- rupture of the silicon–carbon bond of the low-k organosilicate model compound Si(OH)3-CH3 by HF in an aqueous medium, 4 additional explicit H₂O, etchant at 1 mol L⁻¹, associative reaction path: LC-ωPBE-D3(BJ)/SMD//B3LYP-D4 (remark: this method missed its lab check) activation free energy at 25 °C (largest rise from the reactants or any earlier minimum) 171.8 kJ mol⁻¹, log10 of the pseudo-first-order Eyring rate constant per bond in s⁻¹ at 25 °C and 1 mol/L etchant -17.3
- H3PO4-assisted hydrolysis of the Si–Si bond in the silicon cluster model SiHF2-SiH3 in aqueous solution, with 3 extra explicit water molecules and 1 M etchant, via an associative route other than the lowest route identified: ωB97M-V/C-PCM//B3LYP-D4 (remark: this method missed its lab check) activation free energy at 25 °C (largest rise from the reactants or any earlier minimum) 121.2 kJ mol⁻¹
- the aqueous cleavage of the Hf-N bond of HfF3-NH2 (a cluster model of the oxidised surface of a nitride of Hf) by OH⁻, 3 further explicit waters, etchant at 1 mol/L, hydrolysis: PBE0-D3(BJ)/SMD//B3LYP-D4 (remark: this method missed its lab check; the metal has fewer neighbors than in many solids, so may react far more easily than its film; the metal may hold too few waters; ωB97M-V's barriers on metals are below measured ones) activation free energy at 25 °C (largest rise from the reactants or any earlier minimum) 54.9 kJ mol⁻¹, log10 of the pseudo-first-order Eyring rate constant per bond in s⁻¹ at 25 °C and 1 mol/L etchant 3.2
- reaction of NH2OH, via its O atom, with the In2O3 cluster model In(OH)2(H2O)-OIn(OH)2(H2O) that breaks the In–O bond in aqueous solution, 1 M etchant, 3 extra explicit solvent waters, competing path to the lowest found, bond from metal to incoming group forms first: ωB97M-V/SMD//B3LYP-D4 (remark: this method missed its lab check; the metal has fewer neighbors than in many solids, so may react far more easily than its film; the metal may hold too few waters; ωB97M-V's barriers on metals are below measured ones; forms with a further bridge, which can be much lower, were left out) activation free energy at 25 °C (largest rise from the reactants or any earlier minimum) 43.7 kJ mol⁻¹
- the aqueous oxidation of the Si-Si bond of SiH2-SiH2 in the ring SiH2(SiH2)5 (a cluster model of amorphous silicon) by H2O2, 3 further explicit waters, etchant at 1 mol/L, an alternative to the lowest path found, multistep oxidation: r²SCAN-D4/SMD//B3LYP-D4 (remark: this method missed its lab check) activation free energy at 25 °C (largest rise from the reactants or any earlier minimum) 91.2 kJ mol⁻¹
- aqueous reaction between the OH⁻ anion and SiH(SiH3)2-H (a cluster analogue of silicon) that breaks the Si–H bond, 2 additional explicit H₂O, etchant at 1 mol L⁻¹, associative reaction path: DLPNO-CCSD(T)/CBS//B3LYP-D4 plus ωB97M-V/SMD solvation (remark: this method missed its lab check; rough, as its top isn't a saddle) activation free energy at 25 °C (largest rise from the reactants or any earlier minimum) 63.3 kJ mol⁻¹, log10 of the pseudo-first-order Eyring rate constant per bond in s⁻¹ at 25 °C and 1 mol/L etchant 1.7
- the aqueous cleavage of the Si-O bond of Si(OH)3-OGa(OH)2(H2O) (a cluster model of a silicate of Ga) by HF, 3 further explicit waters, etchant at 1 mol/L, an alternative to the lowest path found, associative path: PBE0-D3(BJ)/SMD//B3LYP-D4 (remark: this method missed its lab check; the metal has fewer neighbors than in many solids, so may react far more easily than its film; the metal may hold too few waters; forms with a further bridge, which can be much lower, were left out) activation free energy at 25 °C (largest rise from the reactants or any earlier minimum) 57.6 kJ mol⁻¹
- aqueous-phase rupture of the Ge–Si linkage in GeH(OH)2-SiH3, a cluster mimicking SiGe, by HF2⁻ in the presence of NH4⁺, reactants plus 3 explicit H2O, preformed etchant complex conc. 1 M, associative mechanism, alt. to lowest path found: ωB97M-V/SMD//B3LYP-D4 (remark: this method missed its lab check; rough, as a constrained structure stands in for a saddle; ωB97M-V's barriers for Ge and SiGe are far above those from measured etch rates) activation free energy at 25 °C (largest rise from the reactants or any earlier minimum) 153.1 kJ mol⁻¹
- H3O⁺-promoted hydrolysis of the Si–N bond of the Si3N4 model cluster Si(OH)3-NHSiH3 in water, 1 extra explicit H2O, 1 M etchant, associative mechanism: ωB97M-V/C-PCM//B3LYP-D4 (remark: this method missed its lab check; with so few waters the barrier may be far off; ωB97M-V's Si-N barriers are far below those from measured etch rates) activation free energy at 25 °C (largest rise from the reactants or any earlier minimum) 19.7 kJ mol⁻¹, log10 of the pseudo-first-order Eyring rate constant per bond in s⁻¹ at 25 °C and 1 mol/L etchant 9.3
- aqueous-phase attack of the H2F3⁻ ion that cleaves the Si–N bond of Si(NHSiH3)2(NH2)-NH2 (a cluster representing silicon nitride), with 3 extra explicit water molecules and 1 M etchant, via an associative route other than the lowest route identified: ωB97M-V/SMD//B3LYP-D4 (remark: this method missed its lab check; ωB97M-V's Si-N barriers are far below those from measured etch rates) activation free energy at 25 °C (largest rise from the reactants or any earlier minimum) 33.4 kJ mol⁻¹
- splitting of the Ti–N bond of Ti(OH)3-NHTi(OH)3 (a molecular model of the oxidised surface of titanium nitride) on reaction with HBr in water, 1 M pre-complexed etchant, +3 explicit H2O, new metal-ligand bond forms first: ωB97M-V/C-PCM//B3LYP-D4 (remark: this method missed its lab check; rough, as its top isn't a saddle; the metal has fewer neighbors than in many solids, so may react far more easily than its film; the metal may hold too few waters; ωB97M-V's barriers on metals are below measured ones; forms with a further bridge, which can be much lower, were left out) activation free energy at 25 °C (largest rise from the reactants or any earlier minimum) 30.4 kJ mol⁻¹, log10 of the pseudo-first-order Eyring rate constant per bond in s⁻¹ at 25 °C and 1 mol/L preassociated etchant 7.5
- attack of aqueous OH⁻ on the SiGe cluster model SiF3-Si(GeH3)3 with cleavage of the Si–Si bond, with 3 extra explicit water molecules and 1 M etchant, via an associative route other than the lowest route identified: ωB97M-V/C-PCM//B3LYP-D4 (remark: this method missed its lab check) activation free energy at 25 °C (largest rise from the reactants or any earlier minimum) 49.0 kJ mol⁻¹
- the aqueous cleavage of the Si-Si bond of SiH(NH2)2-SiH3 (a cluster model of silicon-rich nitride) by HF, 3 further explicit waters, etchant at 1 mol/L, associative path: PBE0-D3(BJ)/SMD//B3LYP-D4 (remark: this method missed its lab check; probably overstates the barrier, as another protonated group would leave first) activation free energy at 25 °C (largest rise from the reactants or any earlier minimum) 58.0 kJ mol⁻¹, log10 of the pseudo-first-order Eyring rate constant per bond in s⁻¹ at 25 °C and 1 mol/L etchant 2.6
- the aqueous cleavage of the Si-Si bond of SiH(OH)2-SiH3 (a cluster model of silicon) by HF with H3O⁺, 3 further explicit waters, etchant at 1 mol/L, its parts already together, an alternative to the lowest path found, associative path: r²SCAN-D4/SMD//B3LYP-D4 (remark: this method missed its lab check) activation free energy at 25 °C (largest rise from the reactants or any earlier minimum) 101.4 kJ mol⁻¹
- Ge–O bond rupture on acid hydrolysis of Ge(OH)3-OH with H3O⁺ in aqueous medium, 3 additional explicit H₂O, etchant at 1 mol L⁻¹, associative reaction path: PBE0-D3(BJ)/SMD//B3LYP-D4 (remark: this method missed its lab check; probably too high, as the hydronium must stay beside the bond) activation free energy at 25 °C (largest rise from the reactants or any earlier minimum) 45.6 kJ mol⁻¹, log10 of the pseudo-first-order Eyring rate constant per bond in s⁻¹ at 25 °C and 1 mol/L etchant 4.8
- aqueous-phase attack of the OH⁻ ion that cleaves the Si–N bond of Si(NH2)3-NH2 (a cluster representing silicon nitride), 1 extra explicit H2O, 1 M etchant, associative mechanism: PBE0-D3(BJ)/SMD//B3LYP-D4 (remark: this method missed its lab check; with so few waters the barrier may be far off; ωB97M-V's Si-N barriers are far below those from measured etch rates) activation free energy at 25 °C (largest rise from the reactants or any earlier minimum) 67.8 kJ mol⁻¹, log10 of the pseudo-first-order Eyring rate constant per bond in s⁻¹ at 25 °C and 1 mol/L etchant 0.9
- neutral Si–N hydrolysis of SiF3-NHSi(OH)3 (Si3N4 cluster model) in water, in neat water with 3 additional explicit waters, associative route: ωB97M-V/SMD//B3LYP-D4 (remark: this method missed its lab check; ωB97M-V's Si-N barriers are far below those from measured etch rates) activation free energy at 25 °C (largest rise from the reactants or any earlier minimum) 17.9 kJ mol⁻¹, log₁₀(k_TST/s⁻¹) per bond (pure H₂O, 25 °C) 9.7
- the aqueous cleavage of the Si-H bond of Si(SiH3)3-H (a cluster model of silicon) by water, 6 further explicit waters, in pure water, direct path with no adduct: PBE0-D3(BJ)/SMD//B3LYP-D4 (remark: this method missed its lab check) activation free energy at 25 °C (largest rise from the reactants or any earlier minimum) 134.0 kJ mol⁻¹, log₁₀(k_TST/s⁻¹) per bond (pure H₂O, 25 °C) -10.7
- aqueous oxidation of the Si-H bond of Si-H at a corner of a ten-atom cage cut from silicon and capped with H, as on a (111) face (a cluster model of silicon) by peracetic acid, 3 additional explicit waters, etchant concentration 1 mol L⁻¹, via a stepwise oxidation mechanism, not the lowest route located: PBE0-D3(BJ)/SMD//B3LYP-D4 (remark: this method missed its lab check) activation free energy at 25 °C (largest rise from the reactants or any earlier minimum) 123.1 kJ mol⁻¹
- reaction of the silicon oxynitride model cluster Si(OSiH3)2(NH2)-NHSiH3 with aqueous H2F3⁻ to break the Si–N bond, 3 additional explicit H₂O, etchant at 1 mol L⁻¹, associative reaction path: ωB97M-V/SMD//B3LYP-D4 (remark: this method missed its lab check; probably overstates the barrier, as another protonated group would leave first; ωB97M-V's Si-N barriers are far below those from measured etch rates) activation free energy at 25 °C (largest rise from the reactants or any earlier minimum) 49.6 kJ mol⁻¹, log10 of the pseudo-first-order Eyring rate constant per bond in s⁻¹ at 25 °C and 1 mol/L etchant 4.1
- cleavage of the Ge-Ge linkage in the Ge cluster model Ge(GeH3)2(OH)-GeH3 by aqueous HF together with H3O⁺, 3 additional explicit water molecules, 1 M preassociated etchant, direct pathway without an adduct, not the lowest pathway found: r²SCAN-D4/SMD//B3LYP-D4 (remark: this method missed its lab check; ωB97M-V's barriers for Ge and SiGe are far above those from measured etch rates) activation free energy at 25 °C (largest rise from the reactants or any earlier minimum) 151.8 kJ mol⁻¹
- splitting of the silicon model compound SiF3-SiH2F at the Si-Si bond by HF in water, 3 additional explicit H₂O, etchant at 1 mol L⁻¹, associative reaction path: LC-ωPBE-D3(BJ)/SMD//B3LYP-D4 (remark: this method missed its lab check) Δ‡G at 25 °C (greatest increase from the reactants or any preceding local minimum, counting those off the path) 112.3 kJ mol⁻¹, log10 of the pseudo-first-order Eyring rate constant per bond in s⁻¹ at 25 °C and 1 mol/L etchant -6.9
- bond-breaking attack by aqueous HF, with HCl present, on the Si–O bond of the low-k SiOCH model cluster Si(CH3)2(OH)–OSi(OH)3, reactants plus 3 explicit H2O, preformed etchant complex conc. 1 M, associative mechanism, alt. to lowest path found: r²SCAN-D4/SMD//B3LYP-D4 (remark: this method missed its lab check) activation free energy at 25 °C (largest rise from the reactants or any earlier minimum) 67.4 kJ mol⁻¹
- aqueous cleavage of the B-O bond of B(OH)F-OSi(OH)3 (a cluster model of borosilicate glass) by HF with HCl, associative route in 1 M pre-associated etchant with 3 extra explicit solvent waters: PBE0-D3(BJ)/SMD//B3LYP-D4 (remark: this method missed its lab check; rough, as its top isn't a saddle) Δ‡G at 25 °C (greatest increase from the reactants or any preceding local minimum, counting those off the path) 34.8 kJ mol⁻¹, log10 of the pseudo-first-order Eyring rate constant per bond in s⁻¹ at 25 °C and 1 mol/L preassociated etchant 6.7
- the aqueous cleavage of the Si-N bond of Si(NHSiH3)2(NH2)-NHSiH3 (a cluster model of silicon nitride) by F⁻ with NH4⁺, 3 further explicit waters, etchant at 1 mol/L, its parts already together, associative path: PBE0-D3(BJ)/SMD//B3LYP-D4 (remark: this method missed its lab check; probably overstates the barrier, as another protonated group would leave first; ωB97M-V's Si-N barriers are far below those from measured etch rates) activation free energy at 25 °C (largest rise from the reactants or any earlier minimum) 51.4 kJ mol⁻¹, log10 of the pseudo-first-order Eyring rate constant per bond in s⁻¹ at 25 °C and 1 mol/L preassociated etchant 3.8
- reaction of aqueous HF with Ga(OH)2(H2O)-OSn(OH)3 (a model cluster for oxides of In, Ga, Zn or Sn, including IGZO and ITO) that breaks the Ga-O bond, 3 extra explicit H2O, [etchant] = 1 M, incoming ligand coordinates to the metal first: ωB97M-V/C-PCM//B3LYP-D4 (remark: this method missed its lab check; the metal has fewer neighbors than in many solids, so may react far more easily than its film; the metal may hold too few waters; ωB97M-V's barriers on metals are below measured ones; forms with a further bridge, which can be much lower, were left out) activation free energy at 25 °C (largest rise from the reactants or any earlier minimum) 34.7 kJ mol⁻¹, log10 of the pseudo-first-order Eyring rate constant per bond in s⁻¹ at 25 °C and 1 mol/L etchant 6.7
- the aqueous cleavage of the Ga-N bond of Ga(NH2)2(NH3)-NHGa(NH2)2(NH3) (a cluster model of GaN) by HF2⁻, 3 further explicit waters, etchant at 1 mol/L, a path on which the metal first binds the new group: r²SCAN-D4/SMD//B3LYP-D4 (remark: this method missed its lab check; the metal has fewer neighbors than in many solids, so may react far more easily than its film; the metal may hold too few waters; ωB97M-V's barriers on metals are below measured ones; forms with a further bridge, which can be much lower, were left out) activation free energy at 25 °C (largest rise from the reactants or any earlier minimum) 53.0 kJ mol⁻¹, log10 of the pseudo-first-order Eyring rate constant per bond in s⁻¹ at 25 °C and 1 mol/L etchant 3.5
- Ge–O bond scission in Ge(OGeH3)(OH)2-OGeH3, a molecular model of GeO2, via acidic hydrolysis with H3O⁺ in water, with 3 extra explicit water molecules and 1 M etchant, via an associative route other than the lowest route identified: r²SCAN-D4/SMD//B3LYP-D4 (remark: this method missed its lab check; probably too high, as the hydronium must stay beside the bond) activation free energy at 25 °C (largest rise from the reactants or any earlier minimum) 43.5 kJ mol⁻¹
- Ge-H cleavage reaction between the OH⁻ anion and SiGe in aqueous media (cluster model: Ge(GeH3)(SiH3)2-H), microsolvated by 3 additional H2O, c(etchant) = 1 mol/L, direct path without an adduct: r²SCAN-D4/SMD//B3LYP-D4 (remark: this method missed its lab check; ωB97M-V's barriers for Ge and SiGe are far above those from measured etch rates) activation free energy at 25 °C (largest rise from the reactants or any earlier minimum) 121.1 kJ mol⁻¹, log10 of the pseudo-first-order Eyring rate constant per bond in s⁻¹ at 25 °C and 1 mol/L etchant -8.4
- the aqueous oxidation of the Si-P bond of SiH2(OH)-PH2 (a cluster model of phosphorus-doped silicon) by H2SO5, 3 further explicit waters, etchant at 1 mol/L, its parts already together, multistep oxidation: r²SCAN-D4/SMD//B3LYP-D4 (remark: this method missed its lab check; B3LYP-D4 and ωB97M-V disagree, so the saddle may be misplaced) activation free energy at 25 °C (largest rise from the reactants or any earlier minimum) 41.7 kJ mol⁻¹, log10 of the pseudo-first-order Eyring rate constant per bond in s⁻¹ at 25 °C and 1 mol/L preassociated etchant 5.5
- the aqueous cleavage of the Si-O bond of Si(OH)2F-OSiH3 (a cluster model of SiO2) by HF, 4 further explicit waters, etchant at 1 mol/L, associative path: r²SCAN-D4/SMD//B3LYP-D4 (remark: this method missed its lab check) activation free energy at 25 °C (largest rise from the reactants or any earlier minimum) 32.4 kJ mol⁻¹, log10 of the pseudo-first-order Eyring rate constant per bond in s⁻¹ at 25 °C and 1 mol/L etchant 7.1
- the aqueous cleavage of the Si-N bond of Si(CH3)(OH)2-NHSiH3 (a cluster model of SiCN) by H2F3⁻, 3 further explicit waters, etchant at 1 mol/L, an alternative to the lowest path found, associative path: LC-ωPBE-D3(BJ)/SMD//B3LYP-D4 (remark: this method missed its lab check; ωB97M-V's Si-N barriers are far below those from measured etch rates) activation free energy at 25 °C (largest rise from the reactants or any earlier minimum) 64.3 kJ mol⁻¹